DFT results

TmCo6Ge6 (space group P6/mmm) by r²SCAN → mean net atomic charge of Tm from Bader analysis 1.58 e, mean net atomic charge of Co from Bader analysis -0.15 e, mean net atomic charge of Ge from Bader analysis -0.11 e
BeAgSrF5 (space group Cmcm) by r²SCAN → mean net atomic charge of Ag from Bader analysis 0.76 e, mean net atomic charge of Sr from Bader analysis 1.75 e, mean net atomic charge of Be from Bader analysis 1.78 e, mean net atomic charge of F from Bader analysis -0.86 e
La6ZrO12 (space group R-3) by r²SCAN → mean net atomic charge of La from Bader analysis 2.14 e, mean net atomic charge of Zr from Bader analysis 2.65 e, mean net atomic charge of O from Bader analysis -1.29 e
MgSrBaCl6 (space group P-31c) by r²SCAN+rVV10 → mean net atomic charge of Ba from Bader analysis 1.65 e, mean net atomic charge of Sr from Bader analysis 1.63 e, mean net atomic charge of Mg from Bader analysis 1.75 e, mean net atomic charge of Cl from Bader analysis -0.84 e